Computed values

formula & symmetry & case & functional & remark & result \\
\hline
GeTe & - & isolated sheet, -3% biaxial strain in its plane & PET-MAD-S 1.6 (machine-learned potential) & doubtful: it relaxed to a cell whose proportions differ from the given one's by over 8% & E$_{strained}$ − E$_{unstrained}$ 12.01 meV/atom; mean in-plane 2D stress (positive = tensile) -1.410 N/m \\
MgGeZn$_{2}$O$_{4}$ & P-42m & - & DFT-PBE & - & hole effective mass m$_{h}$* harmonically averaged over directions 1.774 m₀ \\
NbTiN$_{2}$ & I4$_{1}$/amd & - & optB88-vdW & - & atomic volume 10.4 Å^3/atom \\
AlScN$_{2}$ & P3m1 & - & DFT-PBE & - & crystallographic density D$_{x}$ 3.300 g/cm^3; mean distance to the closest neighbouring atom 1.959 Å; length of lattice vector a 3.331 Å; cell length c 20.94 Å; avg. NN distance at the Sc site (4 neighbors) 2.068 Å \\
D022 VPd3 & I4/mmm & +2.4% biaxial strain in the (001) plane & revPBE & - & magnetization M 0.22 Bohr magnetons per atom \\
Cr$_{3}$O$_{2}$Se & P-6m2 & at 5 GPa & DFT-PBEsol & doubtful & computed VBM–CBM gap 0.00 eV \\
K3TaNb2O9 & P4/mmm & +3.38% shear strain between [001] and [110] & HSE06@PBE & - & computed minimum direct band gap 3.908 eV \\
Li$_{3}$AsO$_{4}$ & I4/mmm & - & SevenNet-0 (machine-learned potential) & - & G$_{H}$ 73.94 GPa; E$_{VRH}$ 174.0 GPa; C$_{11}$ 216.9 GPa; C$_{12}$ 53.33 GPa; C$_{13}$ 55.34 GPa; C$_{33}$ 99.60 GPa \\
GaAgY$_{2}$ & P4/mmm & at 6 GPa & DFT-PBEsol & - & lowest optical phonon frequency at Γ (imaginary shown as negative) 108.8 cm^-1 \\
In3GaAlP5 & R3m & - & GFN1-xTB (tight binding) & - & atomic volume 24.4 Å^3/atom \\
Co$_{2}$Rh & P-3m1 & - & DFT-PBE & - & magnetization M 1.17 Bohr magnetons per atom \\
Al$_{3}$GaNi$_{4}$ & P4/mmm & - & PET-OMat-S (machine-learned potential) & - & bulk modulus 157 GPa \\